According to GFN1-xTB (tight binding), C4 Pb1 Si3 [P3m1] (+1.5% uniaxial strain along [11-20]) has a softest optical mode frequency at q = 0 (negative if unstable) of 91.40 1/cm. At the DFT (PBEsol) level, Mg2LaTe3F [P-6m2] (+0.8% biaxial strain in the (0001) plane) shows a softest optical mode frequency at q = 0 (negative if unstable) of 64.41 1/cm and a mean electronic dielectric constant ε∞ of 8.682. At the MACE-MPA-0 (machine-learned potential) level, α-NaMnO2 [C2/m] (remark: not the ground state) shows a softest optical mode frequency at q = 0 (negative if unstable) of 159.0 1/cm. According to DFT (PBE), Sr2PdO3 [Immm] (+3.6% biaxial strain in the (001) plane) has a softest optical mode frequency at q = 0 (negative if unstable) of -63.15 1/cm. At the DFT (PBEsol) level, In1 K1 Te2 [I4/mcm] shows a softest optical mode frequency at q = 0 (negative if unstable) of 46.63 1/cm. According to PET-OMAD-S (machine-learned potential), C1 Si9 [R3m] has a softest optical mode frequency at q = 0 (negative if unstable) of 75.02 1/cm. According to DFT (PBE), Mg1 O8 W2 Zn1 [P2] (+2% biaxial strain in the (001) plane) has a softest optical mode frequency at q = 0 (negative if unstable) of 76.68 1/cm, a mean electronic dielectric constant ε∞ of 4.711 and a direction-averaged n(0) of 2.170. At the PET-OMat-S (machine-learned potential) level, Cd1 K1 Nb1 O6 W1 [F-43m] shows a softest optical mode frequency at q = 0 (negative if unstable) of -71.09 1/cm.